First-principles data

Crystal & Symmetry & Case & Theory & Remark & Result \\
\hline
monoclinic-phase (001) HfO$_2$ on top of a-SiO$_2$ & - & O atom (bonded to 1 H at 0.97 Å and 2 Si at 1.74 to 1.75 Å; bonded to the added H; 6.3 Å into the amorphous SiO2 from the interface) at interstitial H (charge +1; 6.7 Å into the amorphous SiO2 from the interface) in a stack & PBEsol ΔSCF on HSE06 geometries & atoms' shifts narrowly missed their lab check; one small model of the interface; includes this model's interface dipole & O 1s XPS peak shift on the binding-energy scale, measured from the mean position inside the defect-free monoclinic-phase HfO$_2$ 5.63 eV; O 1s initial-state BE shift relative to the average for atoms inside pristine monoclinic HfO$_2$ 3.65 eV; final-state (screening) contribution to the O 1s binding-energy shift with respect to the mean peak position inside the monoclinic HfO$_2$ without the defect 1.98 eV \\
a-InGaZnO$_4$ at a low density of 5.24 g/cm³ & - & O atom (neighbours Zn at 1.88 Å (which has 3 O), Zn at 2.00 Å (4 O), Zn at 2.03 Å (4 O), Zn at 2.06 Å (5 O)), no defects, quench #5 & LAK ΔSCF on r²SCAN geometries & not checked against measurements; a learned potential made the glass & XPS chemical shift ΔE$_b$ of the O 1s level relative to its mean in the defect-free film 0.19 eV \\
overlayer of Al$_2$O$_3$ on (001)-oriented In$_{0.5}$Ga$_{0.5}$As terminated by cations & - & O atom (bonded to 3 Al at 1.77 to 2.12 Å; 2.8 Å from the defect's centre; 2.7 Å into the amorphous Al2O3 from the interface) at an O vacancy (charge 0; 3.3 Å into the amorphous Al2O3 from the interface) in a stack & r²SCAN ΔSCF on HSE06 geometries & atoms' shifts narrowly missed their lab check; one small model of the interface; the alloy is an ordered stand-in & ΔBE (O 1s, same atom, with defect minus without) 0.46 eV \\
non-crystalline Al$_2$O$_3$ layer over a non-crystalline In$_3$GaZn$_2$O$_8$ underlayer & - & O atom (bonded to 1 Al at 1.74 Å, 1 Zn at 2.04 Å and 1 In at 2.12 Å; 2.7 Å from the defect's centre; 0.7 Å into the amorphous In3GaZn2O8 from the interface) at an O vacancy (charge +2; 2.8 Å into the amorphous In3GaZn2O8 from the interface) in a stack & HSE06 ΔSCF & atoms' shifts narrowly missed their lab check; one small model of the interface; includes a wider rearrangement of the stack; atoms move off their sites & O 1s chemical shift from the average binding energy in the bulk-like region of the amorphous In$_3$GaZn$_2$O$_8$ in the absence of the defect 0.22 eV \\
amorphous multicomponent oxide with In, Ga and Zn cations in a mole ratio of 4:2:3 & - & O atom (of a hydroxyl; neighbours Zn at 2.12 Å (which has 5 O), In at 2.24 Å (6 O), In at 2.31 Å (6 O); H at 0.996 Å; 1.0 Å from the defect) at interstitial H (charge -1; as a hydroxyl; nearest metals In at 2.3 Å, In at 2.5 Å, Zn at 2.5 Å, In at 2.6 Å and In at 2.8 Å) & LAK ΔSCF on r²SCAN geometries & a learned potential made the glass; metals trap two of the electrons, and in HSE06 such forms are almost never as stable as charge +1; without the cell's charged background, about 0.2 eV higher per unit of positive charge & XPS chemical shift ΔE$_b$ of the O 1s level relative to its mean in the defect-free film 1.14 eV \\
bare β-Si3N4(0001) & - & O atom (bonded to 2 Si of the surface) of adsorbed atomic O, coverage 0.67 per nm² & PBEsol ΔSCF on r²SCAN+rVV10 geometries & not checked against measurements; the surface is metastable, as it has a lower form; a bond of the surface opens & O 1s XPS peak shift in binding energy, referenced to O with 2 bonded H neighbours in H$_2$O vapour -2.60 eV \\
non-crystalline ZrO$_2$ layer over a non-crystalline SiO$_2$ underlayer & - & O atom (bonded to 2 Si at 1.70 to 1.71 Å and 1 Zr at 2.36 Å; 1.4 Å into the amorphous SiO2 from the interface) in a stack & HSE06 ΔSCF & atoms' shifts narrowly missed their lab check; one small model of the interface; includes this model's interface dipole & O 1s core-level shift with respect to the mean binding energy in the a-ZrO$_2$ interior 2.28 eV \\
hexagonal La2O3 & P-3m1 & atom: O with 4 La at 2.37 to 2.45 Å & r²SCAN ΔSCF & such values missed their lab check & O 1s XPS chemical shift vs. the mean of all oxygen sites in the defect-free crystal 0.13 eV \\
Al$_2$O$_3$ on (001)-oriented Ge & - & O atom (bonded to 2 Ge at 1.91 Å and 1 Al at 1.91 Å; 0.5 Å into the amorphous Al2O3 from the interface) in a stack & PBEsol ΔSCF on HSE06 geometries & atoms' shifts narrowly missed their lab check; one small model of the interface & O 1s core-level shift with respect to the mean binding energy in the a-Al$_2$O$_3$ interior 0.49 eV; initial-state component of the oxygen 1s chemical shift from the mean peak position inside the amorphous Al$_2$O$_3$ 1.94 eV; screening contribution to the O 1s binding energy shift relative to the average in the amorphous Al$_2$O$_3$ interior -1.45 eV \\
SiO2 on Si(001) under 1.5% biaxial tension & - & O atom (bonded to 2 Si at 1.60 to 1.62 Å with an angle of 149°; 4.3 Å from the defect's centre; 4.2 Å into the amorphous SiO2 from the interface) at interstitial H (charge -1; 5.3 Å into the amorphous SiO2 from the interface) in a stack & r²SCAN ΔSCF on HSE06 geometries & atoms' shifts narrowly missed their lab check; one small model of the interface & ΔBE (O 1s, same atom, with defect minus without) -0.53 eV \\
amorphous multicomponent oxide with In, Ga and Zn cations in a mole ratio of 3:1:2 & - & O atom (of a hydroxyl; neighbours In at 2.17 Å (which has 6 O), In at 2.27 Å (5 O); H at 0.966 Å; 0.97 Å from the defect) at an O vacancy holding two H (charge +2; as one H on metal and a hydroxyl; the missing O was bonded to 2 In and 1 Ga; nearest metals Ga at 1.8 Å, In at 2.2 Å, In at 2.4 Å, Ga at 3.4 Å and Zn at 3.5 Å) & LAK ΔSCF on r²SCAN geometries & a learned potential made the glass; without the cell's charged background, about 0.2 eV higher per unit of positive charge & XPS chemical shift ΔE$_b$ of the O 1s level relative to its mean in the defect-free film 1.43 eV \\
amorphous oxide of In and Zn in the atomic ratio 1:2 & - & O atom (neighbours Zn at 1.95 Å (which has 4 O), In at 2.02 Å (5 O), In at 2.04 Å (4 O); 2.39 Å from the defect) at an O vacancy (charge +2; the missing O was bonded to 3 In and 1 Zn; nearest metals In at 2.3 Å, Zn at 2.5 Å, In at 2.7 Å, In at 3.2 Å and In at 3.3 Å) & HSE06 ΔSCF on r²SCAN geometries & not checked against measurements; a learned potential made the glass; without the cell's charged background, about 0.2 eV higher per unit of positive charge & XPS chemical shift ΔE$_b$ of the O 1s level relative to its mean in the defect-free film 0.28 eV \\
clean Rh(111) & - & O atom (bonded to H, and to 3 Rh of the surface) of intact adsorbed OH, areal coverage of 1.01 per square nanometer & r²SCAN ΔSCF on r²SCAN+rVV10 geometries & not checked against measurements & E$_B$(O 1s) + Φ(adsorbate-free surface) − E$_B$(O 1s of O bonded to 2 H in gas-phase H$_2$O) -3.49 eV; O 1s binding-energy shift excluding final-state relaxation, with the pre-adsorption surface work function added (reference: O bonded to 2 H in gas-phase H$_2$O) 1.89 eV; core-hole relaxation component of the oxygen 1s binding energy shift relative to O bonded to 2 H in an isolated H$_2$O molecule, vacuum-aligned by adding the work function of the adsorbate-free slab -5.38 eV \\
wurtzite BeO & P63mc & interstitial H next to interstitial H, charge 0, atom: O with 4 Be at 1.61 to 1.72 Å, 1.8 Å from the defect & PBEsol ΔSCF on r²SCAN geometries & such values missed their lab check & O 1s core-level shift (CLS) referenced to the ideal bulk crystal -0.27 eV \\
surface-hydroxylated m-HfO$_2$(-111) (2.3 OH_t and 2.3 OH_br per nm²) & - & O atom (in C2F3O2; bonded to C, and to Hf of the surface; one of 2 alike) of the adsorbed product of the step OH* + CF3COOH → O2CCF3* + H2O, areal coverage of 0.76 per square nanometer & HSE06 ΔSCF on r²SCAN+rVV10 geometries & not checked against measurements; the product may have lower forms & E$_B$(O 1s) − E$_B$(O 1s, O bonded to C in CF$_3$COOH gas) -1.86 eV \\
amorphous multicomponent oxide with In, Ga and Zn cations in a mole ratio of 2:1:2 & - & O atom (neighbours Ga at 1.87 Å (which has 4 O), Ga at 1.88 Å (4 O), Zn at 2.16 Å (5 O); 1.51 Å from the defect) at an O vacancy (charge +2; the missing O was bonded to 2 In, 1 Ga and 1 Zn; nearest metals Zn at 1.9 Å, Ga at 2.0 Å, In at 2.4 Å, In at 2.6 Å and Ga at 3.3 Å) & r²SCAN ΔSCF & not checked against measurements; a learned potential made the glass; without the cell's charged background, about 0.2 eV higher per unit of positive charge & XPS chemical shift ΔE$_b$ of the O 1s level relative to its mean in the defect-free film 0.68 eV \\